Compound & Symmetry & Method & Remark & Surface energy σ [J m-2] \\
\hline
LiGeBO4 (101) surface & I-4 & DFT (r2SCAN) & may be polar & 1.2 \\
NdK2P5O15 (10-1) surface & Cc & DFT (r2SCAN) & - & 0.8 \\
Ni5Lu (11-21) surface & P6/mmm & DFT (r2SCAN) & - & 2.1 \\
ZnHf2C (041) surface & Cmcm & DFT (r2SCAN) & - & 2.1 \\
Cu2Ag2O3 (101) surface & I41/amd & DFT (r2SCAN) & - & 0.8 \\
Be3Mn (100) surface & P4/mmm & DFT (r2SCAN) & - & 2.6 \\
Co8TaZr3 (10-11) surface & R3m & DFT (r2SCAN) & - & 2.4 \\
In2AuY (112) surface & Cmcm & DFT (r2SCAN) & - & 0.9 \\